- Rb2PdHg2Cl8 (C2/m), F substituting for Cl (1-fold site), 1 in 16: SG4 (remark: doubtful: it includes the strain energy of another functional's geometry) substitution energy E_sub -1.09 eV
- baddeleyite-type titanium dioxide (#14), Cu_Ti, 1/8 substitution: HSE06 (remark: doubtful: it includes the strain energy of another functional's geometry) substitution energy E_sub 11.16 eV
- TiNi2ZnAl4 (#139), Mo_Ti, 1/4 substitution: vdW-DF3-opt2 (remark: doubtful: it includes the strain energy of another functional's geometry) substitution energy E_sub 0.39 eV
- YIrBi (P31m), Hf substituting for Y, 1 in 9: PBEsol substitution energy E_sub 0.54 eV
- InGa4Al3N8 (#6), O_N (site 3 of 8), 1/16 substitution: LDA (remark: doubtful: it includes the strain energy of another functional's geometry) substitution energy E_sub -0.50 eV
- In4NPAs2 (#6), Sb_P, 1/4 substitution: LDA (remark: doubtful: it includes the strain energy of another functional's geometry) substitution energy E_sub 0.81 eV
- Ta2NbVN4 (#25), C_N (next to 1 Nb, 3 Ta and 2 V), 1/16 substitution: MS1 (remark: doubtful: it includes the strain energy of another functional's geometry) substitution energy E_sub 1.78 eV
- iridium triarsenide (#204), P_As, 1/24 substitution: PET-OMAD-S (machine-learned potential) substitution energy E_sub -0.27 eV
- Mg2YPd3 (P4/mmm), Ca substituting for Y, 1 in 4: HSE06 substitution energy E_sub 0.55 eV
- ScNiGa4 (#11), Cd_Ga (2-fold site), 1/16 substitution: HSE06 substitution energy E_sub 0.66 eV
- CaNb3O6 (Immm), Se substituting for O (site 3 of 3), 1 in 24: LDA (remark: doubtful: it includes the strain energy of another functional's geometry) substitution energy E_sub 5.38 eV
- Sc5Ga2Te (Fmmm), Si substituting for Ga, 1 in 8: TM (remark: doubtful: it includes the strain energy of another functional's geometry) substitution energy E_sub -0.59 eV
- Ga3AlSeTe5 (Cm), Sb substituting for Se, 1 in 5: LDA (remark: doubtful: it includes the strain energy of another functional's geometry) substitution energy E_sub 1.42 eV
- ScHfRhZn (P4mm), In substituting for Zn, 1 in 8: HSE06 (remark: doubtful: the cells may differ in a second way, such as a distortion that only some of them made, so their differences needn't come from the stated change) substitution energy E_sub -0.06 eV
- Sc2O2ClBr, Se substituting for Br in a sheet, 1 in 4: r2SCAN substitution energy E_sub 2.55 eV
- Ag2TlAlS4 (I-4), In substituting for Al, 1 in 4: r2SCAN substitution energy E_sub 1.41 eV
- YSi3 (I4/mmm), Sn substituting for Si (site 2 of 2), 1 in 24: PET-OMat-S (machine-learned potential) substitution energy E_sub 0.59 eV
- zirconium pentatelluride (#63), Pd_Zr, 1/6 substitution: MACE-MPA-0 (machine-learned potential) (remark: doubtful: it includes the strain energy of another functional's geometry) substitution energy E_sub 3.18 eV
- Sc6SnSe5 (C2/m), In substituting for Sc (site 1 of 2), 1 in 24: r2SCAN+rVV10 (remark: doubtful: it includes the strain energy of another functional's geometry) substitution energy E_sub 2.72 eV
- Cs2PdBi2 (#15), Rb_Cs (18-fold site), 1/12 substitution: r2SCAN substitution energy E_sub 0.19 eV
- Zr2PdAl3 (R-3m), Ti substituting for Zr, 1 in 8: LDA substitution energy E_sub 0.52 eV
- manganese carbodiimide (#166), Ge_N, 1/16 substitution: PBEsol substitution energy E_sub 4.17 eV
- theta-TaN (P-6m2), K substituting for Ta, 1 in 18: BEEF-vdW (remark: doubtful: it includes the strain energy of another functional's geometry) substitution energy E_sub 7.08 eV
- germanium diselenide (#122), Pd_Ge, 1/16 substitution: PET-OMat-S (machine-learned potential) substitution energy E_sub 1.71 eV
- AgAl7 (#166), In_Al (site 1 of 4), 1/28 substitution: PBEsol substitution energy E_sub 0.68 eV
- Pd13B2 (#2), Li_Pd (site 6 of 7), 1/26 substitution: r2SCAN+SOC (remark: doubtful: it includes the strain energy of another functional's geometry) substitution energy E_sub -0.64 eV
- InGa3P3As (#38), B_Ga (next to 1 As and 3 P), 1/12 substitution: PBEsol substitution energy E_sub 1.32 eV
- CuAl2-type Ta2Ni (#140), Bi_Ta, 1/16 substitution: r2SCAN+SOC substitution energy E_sub 1.91 eV
- HgZn3Se4 (#156), Li_Hg, 1/4 substitution: optPBE-vdW (remark: doubtful: it includes the strain energy of another functional's geometry) substitution energy E_sub -1.73 eV
- W2TiMoS8 (#25), P_S (next to 2 Mo and 1 W), 1/32 substitution: r2SCAN (remark: doubtful: it includes the strain energy of another functional's geometry) substitution energy E_sub 1.82 eV
- ThSi2-type yttrium disilicide, Ce_Y, 1/10 substitution: r2SCAN-L (remark: doubtful: it includes the strain energy of another functional's geometry) substitution energy E_sub -0.46 eV
- Si2GeSn (#166), B_Si (next to 3 Ge and 1 Sn), 1/16 substitution: optB88-vdW (remark: doubtful: it includes the strain energy of another functional's geometry) substitution energy E_sub 1.10 eV